Q: What does r2SCAN on r2SCAN+rVV10 geometries give for a surface Ga atom (bonded to 4 O, and to O of the adsorbate; 2.6 Å below the adsorbate-free surface's top heavy atom) beside intact adsorbed H2O on amorphous InGaZnO4 with a surface OH density of 6.9 nm⁻² (surface concentration Γ = 0.86 nm⁻²) (remark: one small patch, and a learned potential made the glass; the surface is metastable, as it has a lower form)?
A: The ground-state Bader charge of Ga is 1.95 e and the Q_Bader of Ga (final state, incl. core-hole charge) is 2.34 e.

Task: estimate the r2SCAN meta-GGA result for N(i) in alpha-GaN (charge +3, atom: Ga with 3 N at 1.87 to 1.88 Å, 2.5 Å from the defect).
Answer: ground-state Bader charge of Ga 1.55 e and change in Ga Bader charge relative to the perfect crystal -0.06 e

Q: What does r2SCAN on r2SCAN+rVV10 geometries give for a Ga atom (in C4H10Ga; bonded to 2 C, and to 3 Co of the surface) of reacted GaEt3 (split into C4H10Ga (on Co) and C2H5 (on Co)) on bare Co(0001) (coverage 1.19 per nm²) (remark: other products may be lower)?
A: The ground-state Bader charge of Ga is 0.79 e, the Q_Bader of Ga (final state, incl. core-hole charge) is 0.71 e and the extra electrons in the adsorbate's Bader volumes with the core hole relative to the ground state (overestimate of charge transfer) is 1.00.

Task: estimate the r2SCAN meta-GGA result for Ga diffusing by the vacancy mechanism in TiSi2 (Fddd, No. 70) (substitutional on the Si site, paired with V_Si, lattice parameters a < b < c).
Answer: Bader charge on Ga in the most stable configuration -0.29 e, magnetic moment of Ga in the lowest-energy state 0.0 Bohr magnetons, ground-state relaxation volume 3.1 Å3, minimum Ga-Si distance in the ground state 2.58 Å and minimum Ga-Ti distance in the ground state 2.60 Å